At the PBEsol on rescaled r²SCAN geometries level, one C atom captured by the Ru monovacancy in cubic RuAl (Pm-3m) (C adjacent to 2 Al and 3 Ru) (remark: not checked against measurements; a site further from the vacancy may bind it more) shows a binding energy of interstitial C to the vacancy (positive if they attract, without zero-point energy) of -0.06 eV and a binding energy of interstitial C to the vacancy (positive if they attract, with zero-point energy from r2SCAN) of -0.06 eV.
At the DD-PBE0 on r²SCAN geometries level, an extra Cu atom in amorphous Si4O5N2 (charge +1, mean over cells) (remark: not checked against measurements; a learned potential made the glass) shows a barrier to migrate 10 Å from its lowest site of 1.66 eV.
At the DD-PBE0 on r²SCAN geometries level, an excess Mg atom in non-crystalline Ta2O5 (charge q = +2, E_F − E_VBM = E_g/2, mean of the per-cell minimum-energy sites) (remark: not checked against measurements; a learned potential made the glass) shows a solution energy (against a free Mg atom) of -6.38 eV.
At the PBEsol ΔSCF on r²SCAN+rVV10 geometries level, a surface Cu atom (bonded to 9 Cu, and to Si of the adsorbate; level with the adsorbate-free surface's top heavy atom; Cu-Cu 2.47 to 2.57 Å, Cu-adsorbate Si 2.27 Å) beside reacted SiHCl3 (split into Cl2HSi (on Cu) and Cl (on Cu)) on bare Cu(111) (coverage 1.14 per nm²) (remark: its lab check passed, but had no case like this; other products may be lower) shows a core-level Cu 2p3/2 binding energy (from the Fermi level, calibrated to one measured line) of 933.11 eV and a core-level Cu 2p3/2 binding-energy shift (relative to the substrate's own line) of 0.30 eV.